DFT results

Within r²SCAN, Mg14NiZn (P-6m2) is found to have a ⟨V_Bader⟩(Mg) of 15.3 Å3, a ⟨V_Bader⟩(Ni) of 51.3 Å3 and a ⟨V_Bader⟩(Zn) of 43.5 Å3.
Within r2SCAN+U, NiP5O14 (P2_1/c) is found to have a volume per atom of 12.6 Å³ per atom.
Within r²SCAN, VFe2 (I4/mmm) is found to have an unscreened Drude ħω_p of 4.58 eV, a lowest bare plasma energy over all polarisations of 4.17 eV, a lowest plasmon frequency of 7.01 eV, a solar-weighted absorptance of an optically thick sample of 44 %, a visible light transmittance of a 10 nm film of 20 % and a hyperbolic bandwidth of 0.00 eV.
Within r²SCAN, BaZnSbF (P4/nmm) is found to have a Pugh ratio (K/G) of 2.34, a longitudinal sound velocity vL of 3.53 km/s, a vt of 1.84 km/s, an average sound velocity of 2.06 km/s, a θD of 212 K and a κph,min of 0.48 W/(m·K).
SbO2(OH) (Fdd2) was studied in HSE, where its computed minimum direct band gap equals 3.16 eV, its computed band-gap energy (incl. SOC) equals 3.17 eV and its computed SOC-corrected minimum direct gap equals 3.17 eV.
Within r2SCAN+U, K4NaCe3O8 (R-3m) is found to have a n(O 2p) per atom summed over filled states of 4.9 and an oxygen 2p band centre (filled states only, Fermi level at zero) of -3.43 eV.
TaMnRuAl (P4mm) was studied in r²SCAN, where its n(Ta 5d) per atom summed over filled states equals 3.9, its tantalum 5d band centre (filled states only, Fermi level at zero) equals -2.99 eV, its n(Mn 3d) per atom summed over filled states equals 5.8, its manganese 3d band centre (filled states only, Fermi level at zero) equals -2.33 eV, its n(Ru 4d) per atom summed over filled states equals 7.4 and its ruthenium 4d band centre (filled states only, Fermi level at zero) equals -3.04 eV.
Within r2SCAN+rVV10 shifted to the HSE06 gap, NaBiTe2 (R-3m) is found to have a refractive index for 589 nm light polarised normal to the c axis of 5.60 and a nc(589 nm) of 4.17.
Within r²SCAN, V5Ru4Rh (P4/mmm) is found to have a principal component of the electric field gradient at the rhodium site of 2.10 ×10²¹ V/m² and an electric field gradient asymmetry η at the rhodium nucleus of 0.00.
Within r²SCAN, Ca2AuSn (P4/mmm) is found to have an interband imaginary permittivity ε″ at 0.5 eV of 14, an interband imaginary permittivity ε″ at 0.75 eV of 36, an interband imaginary permittivity ε″ at 1 eV of 55, an interband imaginary permittivity ε″ at 1.25 eV of 32, an interband imaginary permittivity ε″ at 1.5 eV of 19 and an interband imaginary permittivity ε″ at 2 eV of 8.9.
Within r2SCAN+U, Rb2Li2CoO4 (P-1) is found to have an E_hull of 0.0 meV/atom and a ρ of 3.82 g/cm^3.
Sr2AgCuSe2F2 (P-4m2) was studied in r2SCAN shifted to the HSE06 gap, where its long-wavelength refractive index equals 2.29, its high-frequency dielectric constant equals 5.23, its RI at 589 nm equals 2.46, its long-wavelength birefringence equals 0.065, its birefringence Δn at 589 nm equals 0.156 and its direct absorption edge (α = 1 μm⁻¹) equals 2.23 eV.
NbMoS4 (P-6m2) was studied in r2SCAN+rVV10, where its worst-axis ρ0λ equals 214 ×10⁻¹⁶ Ω m².
Within r²SCAN, Y6C2PSe3 (C2/m) is found to have an incompressibility of 96 GPa.
Within r²SCAN, La2In3Al (Fmmm) (remark: metallic, and in good metals electrons carry most of the heat) is found to have a Pugh ratio (K/G) of 1.65, a longitudinal sound velocity vL of 3.91 km/s, a vt of 2.26 km/s, an average sound velocity of 2.51 km/s, a θD of 248 K and a κph,min of 0.52 W/(m·K).
Within r²SCAN, ScPtSi3 (Cmmm) is found to have a ρ of 6.37 g/cm^3.